DFT results

Formula	Space group	Case	Functional	Remark	Result
Zr2NbCo2	Immm	+2.4% biaxial strain parallel to (001)	DFT (r2SCAN)	-	maximum distance from Co to its first-shell neighbors 2.563 angstrom; strain component in the direction normal to (001) -2.209 %
Ti3S2Se4	P-3m1	-	rVV10	without LO-TO splitting	highest Γ-point phonon frequency 344 cm^-1
CsRbSeF6	P3m1	-	hybrid DFT (HSE06)	-	minimum optical phonon frequency ω_min at the Γ point (imaginary modes negative) 49.66 cm^-1
Ca3W2As6	I4/mmm	-	hybrid DFT (HSE06)	-	minimum optical phonon frequency ω_min at the Γ point (imaginary modes negative) -177.6 cm^-1